(111) intrinsic stacking fault in a zinc-blende Cd0.5Zn0.5Te random alloy, neglecting segregation by PBEsol on r²SCAN geometries (remark: the same calculation in r2SCAN missed its lab check) → fault energy 14.2 mJ/m²
amorphous InGaZnO4 of low density (5.53 g/cm³), 12 O atoms (those within 4 Å of the defect) at interstitial H (charge -1; as H on metal; nearest metals Ga at 1.6 Å, Zn at 2.0 Å, Ga at 2.6 Å, Zn at 3.1 Å and In at 3.2 Å) by r²SCAN (remark: not checked against measurements; a learned potential made the glass; usually not the lowest form at this charge; without the cell's charged background, about 0.2 eV higher per unit of positive charge) → mean initial-state O 1s binding-energy shift (relative to the same atoms without the defect) -0.20 eV
aqueous [Zn(OH)(H2O)5]⁺, octahedral, singlet by ωB97M-V/SMD//B3LYP-D4 with 12 explicit outer waters → mean total intrinsic atomic orbital charge on the outer waters 0.22 e
amorphous SiO2 surface with an OH density of 4.1 nm⁻², reaction O-[C3H9Si]* + ZrCl4 → O-ZrCl3* + [C3H9Si]Cl at a full inhibitor layer of (dimethylamino)trimethylsilane (bound by SiMe3(NMe2) + H* → SiC3H9* + C2H7N; 2.8 per nm²), less one molecule per cell,, surface cell area 1.45 nm² by optB88-vdW//r²SCAN+rVV10 (remark: not checked against measurements; one patch of a glass that a learned potential made; the slab has a lower form) → transition-state energy (relative to the separated reactants) 0.68 eV, activation barrier (from the adsorbed state) 1.67 eV, reaction energy (from the separated reactants to the adsorbed products) -0.73 eV, reaction energy (from the separated reactants to the separated products) -0.05 eV
dissociation of adsorbed SiO into adsorbed O and Si on the Ni/Si-terminated NiSi(111) surface by RPBE//rev-vdW-DF2 → activation barrier from the adsorbed reactant 1.24 eV, energy of the transition state relative to the gas-phase reactant -1.41 eV
InP (F-43m) with Se on 1.56% of the P sites (3.1×10²⁰ cm⁻³), periodic array of neutral dopants, at the undoped r2SCAN+rVV10 lattice, no spin-orbit coupling by LAK on r²SCAN geometries (remark: not checked against measurements) → shift of the valence band edge on doping (aligned at the host's cores) -0.027 eV, spectral weight kept by the valence band edge 99 %, share of the valence band edge on Se 0.5 %, shift of the conduction band edge on doping (aligned at the host's cores) -0.052 eV, spectral weight kept by the conduction band edge 98 %, share of the conduction band edge on Se 1.1 %
In-Ga-Zn oxide (amorphous, 2:1:3 metal atomic ratio), Zn atom (bonded to 3 O and 1 H; to 4 O without the defect; 1.81 Å from the defect) at an O vacancy holding one H (charge -1; as H on metal; the missing O was bonded to 1 In, 1 Ga and 2 Zn; nearest metals In at 1.9 Å, Ga at 1.9 Å, Zn at 2.4 Å, Zn at 2.4 Å and Zn at 3.4 Å) by LAK on r²SCAN geometries (remark: such values missed their lab check; a learned potential made the glass; it may ionize in a larger cell; metals trap two of the electrons, and in HSE06 such forms are almost never as stable as charge +1) → quadrupole coupling C_Q of ⁶⁷Zn 37.6 MHz
wurtzite GaN with Mg on 16.7% of the cation sites and Hf on 16.7% of the cation sites, (0001) film at -2% biaxial strain, one quasi-random Ga32Mg8Hf8N48 cell by PBEsol (remark: not checked against measurements) → longitudinal sound speed along c at open circuit 6.70 km/s
an O vacancy near the interface of orthorhombic Hf0.5Zr0.5O2(100) on amorphous SiO2, 0.7 Å into the orthorhombic Hf0.5Zr0.5O2 from interface 1, at a site bonded to 1 Hf + 1 Zr by HSE06 (remark: one site in one model; shallow levels aren't counted) → stable charge with the Fermi level at the VBM of orthorhombic Hf0.5Zr0.5O2 2 e, stable charge with the Fermi level at the CBM of orthorhombic Hf0.5Zr0.5O2 0.00 e
the gas-phase ion-pair formation e⁻ + InCl2(StBu) → InCl2⁻ + StBu⁺ (rearranged) + e⁻ by B2GP-PLYP-D3(BJ)//ωB97X-D3(BJ) (remark: not checked against measurements) → thermochemical threshold energy at 0 K 5.95 eV
Cu(111) (clean surface), reaction AlMe2(OiPr) → C5H12AlO* + H* (by C-H scission; AlMe2(OiPr) = isopropoxodimethylaluminium) at a full inhibitor layer of acetylacetone (enol) (bound by Hacac → C5H7O2* + ½ H2; 2.7 per nm²), A = 1.48 nm², P = 10 Pa by transition-state theory on rev-vdW-DF2//r²SCAN+rVV10 (remark: not checked against measurements; the inhibitors move aside, over an unknown barrier; with estimated vibrations) → log10 of the net rate per site in s⁻¹, ignoring competing reactions (150 °C) -12.5, log10 of the net rate per site in s⁻¹, ignoring competing reactions (250 °C) -10.0, log10 of the net rate per site in s⁻¹, ignoring competing reactions (350 °C) -8.6
baddeleyite (ZrO2), S_O center, O site with 3 Zr ligands, mean bond length 2.09 Å, net spin moment 0 μB when the charge is +6 and 1 μB when it is +5, metastable geometry at charge +5 by HISS (remark: it has rearranged away from the named sites; one charge is never the lowest (negative U); an unsure charge correction; such barriers missed their lab check, and real ones can be far lower) → Marcus capture barrier (electron capture at charge +6) 0.05 eV